{"formula": "NaLi7B4O10", "sg": "P1, No. 1", "xc": "PBE", "volume [Å³ per atom]": 9.8}
{"formula": "geikielite (magnesium titanate)", "case": "(0001) facet, 18.5 Å thick film", "xc": "r2SCAN", "mean distance to the nearest neighbour [Å]": 1.894, "distance between the film's outermost nuclei [Å]": 16.67, "shortest distance between two atoms [Å]": 1.839}